DFT results

Q: What does TASK give for an N vacancy with 2 H atoms added near the interface between Si₃N₄ and the polar faces of Al₀.₂₅Ga₀.₇₅N (1.2 Å into the amorphous Si3N4 from interface 1, the metal face, (0001), of Al0.25Ga0.75N against Si3N4) (remark: one site in one model; one charge is only metastable; the glass itself may hold the carrier; the same calculation in HSE06 missed its lab check)?
A: The thermodynamic charge transition level ε(+2/+1) referenced to the Al₀.₂₅Ga₀.₇₅N valence band maximum is 0.17 eV.